DFT results

We ran HSE06 with spin–orbit coupling on holes in the valence band of SnCsPS<sub>4</sub> in Pnma, orthorhombic and found that its thermopower at 300 K for a doping level of 1e+18 cm⁻³ is 623 μV/K, its thermopower at 300 K for a doping level of 1e+19 cm⁻³ is 425 μV/K, its thermopower at 300 K for a doping level of 1e+20 cm⁻³ is 226 μV/K and its thermopower at 300 K for a doping level of 1e+21 cm⁻³ is 34 μV/K.

When electrons in BaSc2Si3O10 in P21/m is calculated with HSE06 with spin–orbit coupling (remark: The electrons are so heavy that they may hop rather than move in bands, which the calculation assumes), the thermopower at 300 K for a doping level of 1e+18 cm⁻³ is -781 μV/K, the thermopower at 300 K for a doping level of 1e+19 cm⁻³ is -583 μV/K, the thermopower at 300 K for a doping level of 1e+20 cm⁻³ is -385 μV/K and the thermopower at 300 K for a doping level of 1e+21 cm⁻³ is -193 μV/K.

When holes in the valence band of ZrSrSi<sub>2</sub>O<sub>7</sub> in P2<sub>1</sub>/c, monoclinic is calculated with r2SCAN with spin–orbit coupling (remark: The holes are so heavy that they may hop rather than move in bands, which the calculation assumes), the thermopower at 300 K for a doping level of 1e+21 cm⁻³ is 106 μV/K.

We ran HSE06 with spin–orbit coupling on holes in the valence band of Al<sub>5</sub>C<sub>3</sub>N in P6<sub>3</sub>/mmc, hexagonal and found that its thermopower at 300 K for a doping level of 1e+18 cm⁻³ is 629 μV/K, its thermopower at 300 K for a doping level of 1e+19 cm⁻³ is 431 μV/K, its thermopower at 300 K for a doping level of 1e+20 cm⁻³ is 238 μV/K and its thermopower at 300 K for a doping level of 1e+21 cm⁻³ is 85 μV/K.

When holes in the valence band of BeS in P6<sub>3</sub>mc, hexagonal is calculated with r2SCAN with spin–orbit coupling, the thermopower at 300 K for a doping level of 1e+18 cm⁻³ is 533 μV/K, the thermopower at 300 K for a doping level of 1e+19 cm⁻³ is 338 μV/K, the thermopower at 300 K for a doping level of 1e+20 cm⁻³ is 171 μV/K and the thermopower at 300 K for a doping level of 1e+21 cm⁻³ is 72 μV/K.

We ran HSE06 with spin–orbit coupling on electron transport in Hg<sub>5</sub>TlCl<sub>11</sub> in C2/m, monoclinic and found that its thermopower at 300 K for a doping level of 1e+21 cm⁻³ is -21 μV/K.

We ran DFT-HSE06 on electron transport in DyTlS<sub>2</sub> in R-3m, rhombohedral and found that its thermopower at 300 K for a doping level of 1e+18 cm⁻³ is -594 μV/K, its thermopower at 300 K for a doping level of 1e+19 cm⁻³ is -396 μV/K, its thermopower at 300 K for a doping level of 1e+20 cm⁻³ is -204 μV/K and its thermopower at 300 K for a doping level of 1e+21 cm⁻³ is -58 μV/K.

We ran HSE06 with spin–orbit coupling on holes in Mg2Pb in Fm-3m and found that its thermopower at 300 K for a doping level of 1e+18 cm⁻³ is -45 μV/K, its thermopower at 300 K for a doping level of 1e+19 cm⁻³ is -43 μV/K and its thermopower at 300 K for a doping level of 1e+20 cm⁻³ is -14 μV/K.

When holes in Mg9Si5 in P63/m is calculated with r2SCAN with spin–orbit coupling (remark: The undoped crystal's own electrons and holes change the coefficient by 10 μV/K or more up to 10¹⁹ per cm³ at 300 K, up to 10¹⁹ at 600 K and up to 10²⁰ at 900 K, and the second set's often at heavier doping and lower temperature too. Those values, of which some even have their sign reversed, hang on the gap, and on giving electrons and holes the same relaxation time. r2SCAN usually makes a gap too narrow. HSE06 gives these bands a gap of 0.17 eV), the thermopower at 300 K for a doping level of 1e+18 cm⁻³ is 7 μV/K.

When electrons in Ge5Te4Se in C2/m is calculated with HSE06 with spin–orbit coupling, the thermopower at 300 K for a doping level of 1e+21 cm⁻³ is -70 μV/K.

When holes in MgZnSnO4 in Imma is calculated with HSE06 with spin–orbit coupling, the thermopower at 300 K for a doping level of 1e+18 cm⁻³ is 718 μV/K, the thermopower at 300 K for a doping level of 1e+19 cm⁻³ is 520 μV/K, the thermopower at 300 K for a doping level of 1e+20 cm⁻³ is 325 μV/K and the thermopower at 300 K for a doping level of 1e+21 cm⁻³ is 154 μV/K.

We ran HSE06 with spin–orbit coupling on electron transport in Ag<sub>5</sub>YBa<sub>2</sub>S<sub>6</sub> in C2/m, monoclinic and found that its thermopower at 300 K for a doping level of 1e+21 cm⁻³ is -17 μV/K.

We ran r2SCAN with spin–orbit coupling on electron transport in Sn<sub>8</sub>Ba<sub>3</sub>Li<sub>4</sub> in C2/m, monoclinic (remark: The undoped crystal's own electrons and holes change the coefficient by 10 μV/K or more up to 10²⁰ per cm³ at 300 K, up to 10²¹ at 600 K and up to 10²¹ at 900 K, and the second set's often at heavier doping and lower temperature too. Those values hang on the overlap, and on giving electrons and holes the same relaxation time. r2SCAN can close a real gap. HSE06 gives these bands no gap) and found that its thermopower at 300 K for a doping level of 1e+21 cm⁻³ is -8 μV/K.

We ran r2SCAN with spin–orbit coupling on electron transport in 33R-SiC and found that its thermopower at 300 K for a doping level of 1e+18 cm⁻³ is -511 μV/K, its thermopower at 300 K for a doping level of 1e+19 cm⁻³ is -315 μV/K and its thermopower at 300 K for a doping level of 1e+20 cm⁻³ is -137 μV/K.

We ran HSE06 with spin–orbit coupling on holes in the valence band of Ag<sub>3</sub>SbSe<sub>4</sub> in I-42m, tetragonal and found that its thermopower at 300 K for a doping level of 1e+18 cm⁻³ is 502 μV/K, its thermopower at 300 K for a doping level of 1e+19 cm⁻³ is 307 μV/K, its thermopower at 300 K for a doping level of 1e+20 cm⁻³ is 139 μV/K and its thermopower at 300 K for a doping level of 1e+21 cm⁻³ is 57 μV/K.

When holes in the valence band of Pd<sub>2</sub>As in Cmc2<sub>1</sub>, orthorhombic is calculated with HSE06 with spin–orbit coupling, the thermopower at 300 K for a doping level of 1e+18 cm⁻³ is -5 μV/K, the thermopower at 300 K for a doping level of 1e+19 cm⁻³ is -5 μV/K, the thermopower at 300 K for a doping level of 1e+20 cm⁻³ is -5 μV/K and the thermopower at 300 K for a doping level of 1e+21 cm⁻³ is -3 μV/K.

We ran HSE06 with spin–orbit coupling on holes in Zr2NiAs2 in P63/mmc and found that its thermopower at 300 K for a doping level of 1e+21 cm⁻³ is -3 μV/K.

When holes in the valence band of Cs<sub>2</sub>TeOF<sub>4</sub> in Cmcm, orthorhombic is calculated with HSE06 with spin–orbit coupling (remark: The holes are so heavy that they may hop rather than move in bands, which the calculation assumes), the thermopower at 300 K for a doping level of 1e+18 cm⁻³ is 811 μV/K, the thermopower at 300 K for a doping level of 1e+19 cm⁻³ is 612 μV/K, the thermopower at 300 K for a doping level of 1e+20 cm⁻³ is 414 μV/K and the thermopower at 300 K for a doping level of 1e+21 cm⁻³ is 212 μV/K.

When electron transport in Mg<sub>2</sub>Ba<sub>2</sub>Sb<sub>3</sub> in C2/m, monoclinic is calculated with HSE06 with spin–orbit coupling, the thermopower at 300 K for a doping level of 1e+21 cm⁻³ is -8 μV/K.

We ran HSE06 with spin–orbit coupling on holes in the valence band of Al<sub>2</sub>Ca<sub>3</sub>Ge<sub>2</sub> in Immm, orthorhombic and found that its thermopower at 300 K for a doping level of 1e+18 cm⁻³ is -1 μV/K and its thermopower at 300 K for a doping level of 1e+19 cm⁻³ is -1 μV/K.

When holes in the valence band of rhombohedral Sb<sub>2</sub>Te<sub>3</sub> is calculated with HSE06 with spin–orbit coupling, the thermopower at 300 K for a doping level of 1e+19 cm⁻³ is 175 μV/K.

When electron transport in 2H-AlAgO<sub>2</sub> is calculated with r2SCAN with spin–orbit coupling, the thermopower at 300 K for a doping level of 1e+21 cm⁻³ is -24 μV/K.

We ran r2SCAN with spin–orbit coupling on holes in the valence band of Sr<sub>3</sub>P<sub>4</sub>O<sub>13</sub> in P-1, triclinic (remark: The holes are so heavy that they may hop rather than move in bands, which the calculation assumes) and found that its thermopower at 300 K for a doping level of 1e+21 cm⁻³ is 116 μV/K.

We ran HSE06 with spin–orbit coupling on electron transport in rhombohedral CeBaO<sub>3</sub> in R-3c, rhombohedral (remark: The electrons are so heavy that they may hop rather than move in bands, which the calculation assumes) and found that its thermopower at 300 K for a doping level of 1e+18 cm⁻³ is -771 μV/K, its thermopower at 300 K for a doping level of 1e+19 cm⁻³ is -573 μV/K, its thermopower at 300 K for a doping level of 1e+20 cm⁻³ is -376 μV/K and its thermopower at 300 K for a doping level of 1e+21 cm⁻³ is -188 μV/K.

When electron transport in Ni<sub>3</sub>Ca<sub>2</sub>O<sub>8</sub> in C2/m, monoclinic is calculated with HSE06 with spin–orbit coupling, the thermopower at 300 K for a doping level of 1e+18 cm⁻³ is -690 μV/K, the thermopower at 300 K for a doping level of 1e+19 cm⁻³ is -492 μV/K, the thermopower at 300 K for a doping level of 1e+20 cm⁻³ is -295 μV/K and the thermopower at 300 K for a doping level of 1e+21 cm⁻³ is -112 μV/K.

When electron transport in Ba<sub>3</sub>IrC<sub>3</sub>N<sub>3</sub> in P6<sub>3</sub>/m, hexagonal is calculated with HSE06 with spin–orbit coupling, the thermopower at 300 K for a doping level of 1e+21 cm⁻³ is -22 μV/K.

We ran r2SCAN with spin–orbit coupling on holes in the valence band of RhScSi<sub>2</sub> in Pnma, orthorhombic (remark: The undoped crystal's own electrons and holes change the coefficient by 10 μV/K or more up to 10²¹ per cm³ at 300 K, up to 10²¹ at 600 K and up to 10²¹ at 900 K, and the second set's often at heavier doping and lower temperature too. Those values hang on the overlap, and on giving electrons and holes the same relaxation time. HSE06 gives these bands no gap) and found that its thermopower at 300 K for a doping level of 1e+20 cm⁻³ is 2 μV/K and its thermopower at 300 K for a doping level of 1e+21 cm⁻³ is 0 μV/K.

When holes in the valence band of HfAlCuS<sub>4</sub> in Imma, orthorhombic is calculated with HSE06 with spin–orbit coupling, the thermopower at 300 K for a doping level of 1e+18 cm⁻³ is 524 μV/K, the thermopower at 300 K for a doping level of 1e+19 cm⁻³ is 333 μV/K, the thermopower at 300 K for a doping level of 1e+20 cm⁻³ is 175 μV/K and the thermopower at 300 K for a doping level of 1e+21 cm⁻³ is 54 μV/K.

We ran HSE06 with spin–orbit coupling on holes in Ba3CaBi2O9 in P-3m1 and found that its thermopower at 300 K for a doping level of 1e+18 cm⁻³ is 744 μV/K, its thermopower at 300 K for a doping level of 1e+19 cm⁻³ is 546 μV/K, its thermopower at 300 K for a doping level of 1e+20 cm⁻³ is 350 μV/K and its thermopower at 300 K for a doping level of 1e+21 cm⁻³ is 167 μV/K.

When electrons in C2H5LiS in P21/c is calculated with HSE06 with spin–orbit coupling, the thermopower at 300 K for a doping level of 1e+21 cm⁻³ is -28 μV/K.

We ran r2SCAN with spin–orbit coupling on electron transport in BaC<sub>2</sub>O<sub>2</sub>N<sub>2</sub> in R-3c, rhombohedral and found that its thermopower at 300 K for a doping level of 1e+21 cm⁻³ is -93 μV/K.

When electron transport in Nb<sub>4</sub>Sr<sub>5</sub>O<sub>15</sub> in P-3c1, trigonal is calculated with HSE06 with spin–orbit coupling, the thermopower at 300 K for a doping level of 1e+18 cm⁻³ is -564 μV/K, the thermopower at 300 K for a doping level of 1e+19 cm⁻³ is -368 μV/K, the thermopower at 300 K for a doping level of 1e+20 cm⁻³ is -198 μV/K and the thermopower at 300 K for a doping level of 1e+21 cm⁻³ is -133 μV/K.